Calculated properties

Ni$_2$SnAs in Pmmn, #59 by r²SCAN => lattice constant a 3.762 Å, b 5.061 Å, c lattice constant 6.473 Å
CaHgO$_2$ in P6$_3$/mmc, #194, (11$\bar{2}$0) facet, 5.3 Å thin film by r²SCAN+D3(BJ)-ATM => calculated minimum vertical band gap 2.575 eV
MnSi$_2$, (001) thin film, ~15 Å thick, outermost Si replaced by Au by HSEsol => calculated band gap 0.00 eV
AuCu$_4$Sn$_3$ in Pmm2, #25, neutral Sn on the Au site ($\mathrm{Sn_{Au}}$), 32-site supercell by r²SCAN+SOC => DOS near E$_F$ (about ±0.4 eV) 0.335 states/eV per atom
BrCl in Cmcm, #63, neutral Br vacancy ($\mathrm{V_{Br}}$), 32-site supercell by rev-vdW-DF2 (remark: doubtful: the moment doesn't fit the electron count, so bands are partly filled on this k-mesh) => total spin moment per cell 0.720 Bohr magnetons, highest spin moment of any atom 0.081 Bohr magnetons
PtAg$_2$Cu$_4$ in R3m, #160, (11$\bar{2}$0) facet, 6.8 Å thin film by N12 => DOS near E$_F$ (about ±0.2 eV) 0.405 states/eV per atom
Nb$_2$Pt$_3$S$_8$Se$_2$ in P$\bar{3}$m1, #164, neutral S on the Nb site ($\mathrm{S_{Nb}}$), relative to the pure elements, supercell of 45 atoms by rVV10 => E$_{form}$ 3.77 eV
Ni$_6$GeTe$_2$ in I4mm, #107, (100) facet, 5.5 Å thin film by GGA-PBEsol => workfunction 4.63 eV
ZnHfO3 in Pnma by r²SCAN => cell volume per atom 11.2 Å^3/atom
Ni$_3$Si$_4$ in R$\bar{3}$m, #166, (11$\bar{2}$0) facet, 9.0 Å thin film by BLYP => workfunction 4.35 eV
InAuAs2 in C2/m, neutral In-on-As antisite, 36-atom cell, from the pure elements by GGA-PBEsol => E$_{form}$ 0.50 eV
zinc blende InSb, W-for-In substitution ($\mathrm{W_{In}}$), substituted fraction x = 1/16 by r²SCAN+D3(BJ)-ATM (remark: doubtful: the moment doesn't fit the electron count, so bands are partly filled on this k-mesh) => total spin moment per cell 1.25 Bohr magnetons, highest spin moment of any atom 0.858 Bohr magnetons